{"formula": "Li3LuAt6", "sg": "No. 12", "xc": "r²SCAN+rVV10", "density [g/cc]": 6.88, "energy above the lowest-energy combination of other phases [meV/atom]": 4}
{"formula": "SrPtBi", "sg": "No. 187", "xc": "r²SCAN+rVV10", "density [g/cc]": 9.89, "energy above the lowest-energy combination of other phases [meV/atom]": 42, "crystal binding energy relative to isolated atoms [eV/atom]": 4.36, "N(E_F) [per eV per atom]": 0.44}
{"formula": "Mg3Ni2Mn3O8", "sg": "R-3m", "xc": "r²SCAN+U", "density [g/cc]": 5.08, "energy above the lowest-energy combination of other phases [meV/atom]": 34}
{"formula": "Nb2BSe", "sg": "P63/mmc", "xc": "r²SCAN", "density [g/cc]": 7.52, "energy above the lowest-energy combination of other phases [meV/atom]": 30, "crystal binding energy relative to isolated atoms [eV/atom]": 6.25, "N(E_F) [per eV per atom]": 0.33}
{"formula": "Pt4IrSe4", "sg": "P21/c", "xc": "r²SCAN", "density [g/cc]": 12.73, "energy above the lowest-energy combination of other phases [meV/atom]": 94, "crystal binding energy relative to isolated atoms [eV/atom]": 4.70, "N(E_F) [per eV per atom]": 0.45}
{"formula": "Li2LuCu2Te4", "sg": "C2/m", "xc": "r²SCAN+D4", "density [g/cc]": 6.34, "energy above the lowest-energy combination of other phases [meV/atom]": 24, "N(E_F) [per eV per atom]": 0.29}
{"formula": "HgZnAsBr", "sg": "No. 33", "xc": "r²SCAN+rVV10", "density [g/cc]": 5.98, "crystal binding energy relative to isolated atoms [eV/atom]": 2.12}
{"formula": "Ti2N2F", "sg": "No. 139", "xc": "PBEsol", "density [g/cc]": 4.58, "energy above the lowest-energy combination of other phases [meV/atom]": -2, "N(E_F) [per eV per atom]": 0.38}